DFT results

Ni12CuSb3 (P4/mmm) was studied in r2SCAN, where its electron occupation of the 3d subshell per nickel atom equals 8.9, its E_F-referenced center of mass of the occupied Ni 3d partial DOS equals -2.00 eV, its electron occupation of the 3d subshell per copper atom equals 9.7, its E_F-referenced center of mass of the occupied Cu 3d partial DOS equals -2.83 eV, its electron occupation of the 5s subshell per antimony atom equals 1.6 and its E_F-referenced center of mass of the occupied Sb 5s partial DOS equals -11.03 eV.

Within r²SCAN+rVV10, C14H14MnN10 (P-1) is found to have an electron occupation of the 1s subshell per hydrogen atom of 0.6 and a DOS-weighted average of E − E_VBM over occupied H 1s states of -6.51 eV.